First-principles data

crystal  symmetry  system  method  remark  result
ScAlN2  R-3m, No. 166  -  PET-MAD-S 1.6 (machine-learned potential)  -  E_form -1.80 eV per atom
Sn4S3Se4Te  P3m1, No. 156  arsenic-for-sulfur substitution (site 2 of 3), doped with 16.7% arsenic  r²SCAN+D3(BJ)  -  near-Fermi-level density of states (DOS, window half-width ≈ 0.4 eV) 0.213 states/eV per atom
Zn4Pb3GeO8  -  two-dimensional crystal  AM05  doubtful  electron affinity χ 1.63 eV
AlIn3Ga2As6  P1, No. 1  -  DFT (r2SCAN)  -  E_form -0.44 eV per atom
Hg3S2Te  P3m1, No. 156  manganese-for-mercury substitution (next to 3 S and 1 Te), substituted fraction x = 1/12  hybrid DFT (HSE06)  doubtful: the moment doesn't fit the electron count, so bands are partly filled on this k-mesh  calculated HOMO-LUMO gap 0.000 eV; total magnetization of the cell 4.5 μB; max. atomic spin moment ms 4.356 μB
TiVRuC  P-3m1, No. 164  neutral carbon-site vacancy (next to 6 V), 32-atom host supercell  DFT-PBEsol  -  mean outward relaxation of the nearest neighbours around the defect 0.057 Å; largest atomic shift in the host crystal 0.070 Å
TiTaO4  I41md  -  DFT-PBE  -  magnetic moment 0.17 μB/atom
MnFePdNi  P4mm, No. 99  (110) face, film thickness 7.6 Å  DFT-PBEsol  -  mean distance to the closest neighbouring atom 2.458 Å; extent of the slab's atomic coordinates along the surface normal 6.101 Å; shortest interatomic contact 2.375 Å